Calculated properties

## TiMo2HfN2 (space group Pm), in the HfZr2TiN2 lattice
r2SCAN results
DOS within ~0.2 eV of EF: 0.663 states/eV per atom
polarization-averaged intraband plasma energy: 3.374 eV
orientation-averaged ρλ product: 14.38 10⁻¹⁶ Ω m²

## AgAsO3 (space group C2/m)
HSE06 results
calculated Eg: 1.98 eV

## NbVInC (space group P-3m1)
PET-OMAD-S (machine-learned potential) results
B0: 148 GPa

## BiScLuTe (space group P1)
PET-OMAD-S (machine-learned potential) results
Hill-averaged shear modulus GH: 23.27 GPa
E_Hill: 61.34 GPa
max. Γ phonon freq. (computed cell): 196.1 cm-1
Hill-averaged Poisson ratio: 0.318
longitudinal sound velocity vl (polycrystalline): 3.177 km/s
polycrystalline transverse sound velocity: 1.641 km/s

## PbAuLiTe2 (space group P2/c)
PBEsol results
formation energy from the elements: -0.40 eV atom⁻¹

## Cs3SO4F (space group P-43m)
PBEsol results
V/N: 22.7 Å³ per atom

## Mg2In2S3Te2 (space group P-3m1)
rev-vdW-DF2 results
min. optical phonon freq. at Γ (imag. as negative): 20.03 cm-1

## Cd2Mg2KAs3 (space group R-3m)
SevenNet-l3i5 (machine-learned potential) results
single-crystal elastic constant C44: 13.56 GPa
Hill-averaged Poisson ratio: 0.282
longitudinal sound velocity vl (polycrystalline): 3.646 km/s
polycrystalline transverse sound velocity: 2.010 km/s
ΘD (elastic): 223.4 K

## InAgAuSn (space group P42/mmc)
SevenNet-0 (machine-learned potential) results
remark: doubtful: it relaxed to a cell whose proportions differ from the given one's by over 8%
V/N: 21.8 Å³ per atom

## BiAsO4 (space group I41/a)
PBEsol results
calculated lowest direct bandgap: 2.943 eV

## Y3IrNi2Al3 (space group P-62m)
LDA results
remark: doubtful: it includes the strain energy of another functional's geometry
formation energy from the elements: -0.69 eV atom⁻¹

## AuInAg2 (space group P4mm)
r2SCAN results
V/N: 18.8 Å³ per atom

## GaTa2C (space group R3m)
PET-OMat-S (machine-learned potential) results
Hill-averaged shear modulus GH: 106.8 GPa
E_Hill: 270.1 GPa
single-crystal elastic constant C11: 329.3 GPa
single-crystal elastic constant C12: 113.6 GPa
single-crystal elastic constant C13: 134.6 GPa
single-crystal elastic constant C33: 294.2 GPa

## MgBe3Te4 (space group P-43m)
PET-OMAD-S (machine-learned potential) results
min. optical phonon freq. at Γ (imag. as negative): 78.26 cm-1

## magnesium hexafluorotitanate (space group R-3)
r²SCAN+D3(BJ)-ATM results
V/N: 12.7 Å³ per atom

## Ru2LaGe2 (space group I4/mmm)
PBEsol results
DOS within ~0.2 eV of EF: 0.470 states/eV per atom
polarization-averaged intraband plasma energy: 4.145 eV
ab-plane unscreened plasma frequency: 3.255 eV
Drude plasma energy ħω_p along the c axis: 5.509 eV
orientation-averaged ρλ product: 16.10 10⁻¹⁶ Ω m²
ρ0λ within the basal plane: 24.93 10⁻¹⁶ Ω m²